Simulation summary

zinc-blende gallium phosphide, phosphorus self-interstitial (P_{i}), net spin moment: 0 μB for charge +1, 1 μB for charge 0, metastable defect configuration for charge 0 | r²SCAN | offset ΔQ of the potential energy curve minima for charge states +1 and 0 5.07 amu^½ Å | maximum ionic displacement between the +1 and 0 charge states 0.55 Å
clean Pd(111), ordered monolayer of the phosphonic acid C10H6F17O3P (R-PO(OH)2 → RPO3H* + ½ H2, R = 1H,1H,2H,2H-perfluorodecyl) | r2SCAN+rVV10 on rev-vdW-DF2 geometries (remark: not checked against measurements; r2SCAN+rVV10's magnetism here may be an artefact; a small difference, which magnifies errors) | incremental reaction energy per added molecule (3.05 → 3.81 nm⁻², negative if exothermic) -1.9 eV